DFT results

r2SCAN meta-GGA predicts that TiAl (P4/mmm, tetragonal) (L10 structure, in biaxial tension in (110), equal strains in the plane, free along its normal) (remark: past the first instability in r2SCAN) has a relative volume change at 6% biaxial strain of 8.6 %, a relative volume change at 8% biaxial strain of 11.8 %, a relative volume change at 10% biaxial strain of 15.1 %, a relative volume change at 12% biaxial strain of 18.6 %, a relative volume change at 14% biaxial strain of 22.0 % and a relative volume change at 16% biaxial strain of 25.4 %.

r2SCAN meta-GGA gives TiN (Fm-3m, cubic) (in shear on (111) along [11-2], other stresses relaxed) (remark: past the first instability in r2SCAN) a volume strain εV under 38.5% applied shear strain of 12.0 %, a volume strain εV under 42% applied shear strain of 14.3 %, a volume strain εV under 45.5% applied shear strain of 16.7 %, a volume strain εV under 49% applied shear strain of 19.4 % and a volume strain εV under 52.5% applied shear strain of 22.2 %.

r2SCAN meta-GGA predicts that IrAl3 (P63/mmc, hexagonal) (Na3As-type structure, in tension along [2-1-10], other stresses relaxed) (remark: past the first instability in r2SCAN) has a volumetric strain at a tensile strain of 5% of 2.1 %, a volumetric strain at a tensile strain of 7.5% of 3.6 %, a volumetric strain at a tensile strain of 10% of 5.2 %, a volumetric strain at a tensile strain of 12.5% of 7.0 %, a volumetric strain at a tensile strain of 15% of 8.7 % and a volumetric strain at a tensile strain of 17.5% of 10.4 %.

r2SCAN meta-GGA predicts that ZrAl3 (I4/mmm, tetragonal) (D023 structure, in tension along [001], other stresses relaxed) (remark: past the first instability in r2SCAN) has a volumetric strain at a tensile strain of 15% of 11.5 %, a volumetric strain at a tensile strain of 17.5% of 13.0 %, a volumetric strain at a tensile strain of 20% of 14.6 % and a volumetric strain at a tensile strain of 22.5% of 15.1 %.

r2SCAN meta-GGA predicts that Ta (Im-3m, cubic) (in shear on (123) along [-1-11], other stresses relaxed) (remark: past the first instability in r2SCAN) has a volume strain εV under 17.5% applied shear strain of 0.8 %, a volume strain εV under 19.8% applied shear strain of 1.0 %, a volume strain εV under 21% applied shear strain of 1.1 %, a volume strain εV under 22.8% applied shear strain of 1.2 % and a volume strain εV under 24.5% applied shear strain of 1.4 %.

r2SCAN meta-GGA predicts that an ordered alloy with Ta substituting for 1 of 16 Cu atoms in Cu (Fm-3m, cubic) (neutral Cu15Ta cell of symmetry Im-3m, in tension along [110], other stresses relaxed) has a volumetric strain at a tensile strain of 1% of 0.3 %, a volumetric strain at a tensile strain of 2.5% of 0.6 %, a volumetric strain at a tensile strain of 5% of 1.0 %, a volumetric strain at a tensile strain of 6.2% of 1.1 % and a volumetric strain at a tensile strain of 7.5% of 1.2 %.

r2SCAN meta-GGA predicts that Hf (P63/mmc) (in shear on (0001) along [2-1-10], other stresses relaxed) has a volume strain εV under 19.2% applied shear strain of -0.4 % and a volume strain εV under 21% applied shear strain of -0.4 %.

r2SCAN meta-GGA predicts that CoAl (Pm-3m, cubic) (in compression along [111], other stresses relaxed) has a change in volume when compressed to 12% strain of -8.1 %, a change in volume when compressed to 14% strain of -9.5 % and a change in volume when compressed to 16% strain of -10.9 %.

r2SCAN meta-GGA gives TaAl3 (I4/mmm, tetragonal) (D022 structure, in uniaxial strain normal to (110), lateral lattice held) a volumetric strain at a tensile strain of 1.2% of 1.2 %, a volumetric strain at a tensile strain of 3% of 3.0 %, a volumetric strain at a tensile strain of 6% of 6.0 %, a volumetric strain at a tensile strain of 9% of 9.0 %, a volumetric strain at a tensile strain of 12% of 12.0 % and a volumetric strain at a tensile strain of 15% of 15.0 %.

r2SCAN meta-GGA gives CdTe (F-43m, cubic) (in uniaxial strain normal to (100), lateral lattice held) (remark: past the first instability in r2SCAN) a volumetric strain at a tensile strain of 45% of 45.0 %, a volumetric strain at a tensile strain of 48% of 48.0 %, a volumetric strain at a tensile strain of 51% of 51.0 %, a volumetric strain at a tensile strain of 54% of 54.0 % and a volumetric strain at a tensile strain of 57% of 57.0 %.

r2SCAN meta-GGA gives PtAl2 (Fm-3m, cubic) (fluorite-type structure, in biaxial tension in (110), equal strains in the plane, free along its normal) a relative volume change at 0.8% biaxial strain of 0.7 %, a relative volume change at 2% biaxial strain of 1.5 % and a relative volume change at 3% biaxial strain of 1.9 %.

r2SCAN meta-GGA gives GaSb (F-43m, cubic) (in biaxial tension in (110), equal strains in the plane, free along its normal) a relative volume change at 0.8% biaxial strain of 1.2 %, a relative volume change at 2% biaxial strain of 3.1 %, a relative volume change at 4% biaxial strain of 6.4 %, a relative volume change at 6% biaxial strain of 9.8 %, a relative volume change at 8% biaxial strain of 13.3 % and a relative volume change at 10% biaxial strain of 16.9 %.